DFT results

defect complex of W_Ga and H near the interface of amorphous Al₂O₃ on amorphous InGaZnO₄ (z = 2.4 Å into amorphous InGaZnO₄, with z = 0 at interface 1) was studied in DFT-r2SCAN (remark: one site in one model; not checked against measurements), where its passivation energy with respect to molecular H₂ for EF at midgap of amorphous InGaZnO₄ (exothermic < 0) equals -1.64 eV.

Within DFT-r2SCAN, a Si dangling bond (backed by two C and one N) with added H near the interface of nitrided SiO2 on 4H-SiC(11-20) (0.7 Å into the 4H-SiC from interface 1) (remark: one site in one model; a lower structure may be missing; the same calculation in HSE06 missed its lab check) is found to have a reaction energy ΔE for passivation with H₂ molecules as the atom reservoir (ΔE < 0 if exothermic, EF at midgap in 4H-SiC) of -1.63 eV.

near-interface Fe_In after H addition in a stack of amorphous Al₂O₃ on (001)-oriented bixbyite In₂O₃ (site in bixbyite In₂O₃, depth 3.7 Å, origin at interface 1) was studied in DFT-HSE06 (remark: one site in one model; not checked against measurements), where its passivation reaction energy with respect to H₂ molecules, with the Fermi level at midgap of bixbyite In₂O₃ (negative = exothermic) equals -1.56 eV.

defect complex of Sn_Ga and H near the interface of amorphous SiO₂ on amorphous InGaZnO₄ (z = 2.6 Å into amorphous InGaZnO₄, with z = 0 at interface 1) was studied in DFT-HSE06 (remark: one site in one model; not checked against measurements), where its passivation energy with respect to molecular H₂ for EF at midgap of amorphous InGaZnO₄ (exothermic < 0) equals -1.60 eV.

V_O–2H complex near the interface of a-HfO₂ on a-InGa₃Zn₂O₈ (z = 6.3 Å into amorphous InGa₃Zn₂O₈, with z = 0 at interface 1) was studied in DFT-HSE06 (remark: one site in one model; a nearby site is lower; a lower state of another sort isn't counted; a lower structure may be missing; the passivant doesn't stay bonded at the defect; the defect moves or rebonds away from this site; includes a wider rearrangement of the stack; not checked against measurements), where its passivation energy with respect to molecular H₂ for EF at midgap of amorphous InGa₃Zn₂O₈ (exothermic < 0) equals -3.88 eV.

V_In–3H complex near the interface of a-Al₂O₃ on a-In₃GaZn₂O₈ (z = 2.3 Å into amorphous In₃GaZn₂O₈, with z = 0 at interface 1) was studied in HISS (remark: one site in one model; the defect moves or rebonds away from this site; not checked against measurements), where its passivation energy with respect to molecular H₂ for EF at midgap of amorphous In₃GaZn₂O₈ (exothermic < 0) equals -6.85 eV.

defect complex of an oxygen vacancy and an added hydrogen atom near the a-HfO₂/a-In₃GaZn₂O₈ heterointerface (z = 6.4 Å into amorphous In₃GaZn₂O₈, with z = 0 at interface 1) was studied in DFT-HSE06 (remark: one site in one model; a lower structure may be missing; the passivant doesn't stay bonded at the defect; a nearby site is lower; a lower state of another sort isn't counted; not checked against measurements), where its passivation energy with respect to molecular H₂ for EF at midgap of amorphous In₃GaZn₂O₈ (exothermic < 0) equals -1.39 eV.